First-principles data

According to HSEsol, an orthorhombic Ca2Zn3(100) slab (Immm) (6.6-Å-thick slab) has a calculated energy band gap of 0.0 eV.
At the HSE06 level, cubic Ti3NbAl12 (Im-3m) shows a calculated energy band gap of 0.0 eV.
According to r2SCAN+rVV10, triclinic Ta2Ga2O2BrCl7 (P1) has a calculated energy band gap of 2.0 eV.
According to vdW-DF-cx, a monoclinic Hf2Ti4In3(100) slab (C2/m) (6.9-Å-thick slab) has a calculated energy band gap of 0.0 eV.